Simulation summary

r2SCAN gives Ti4Zn2N (Fd-3m) a shear modulus of 72 GPa and an E of 186 GPa.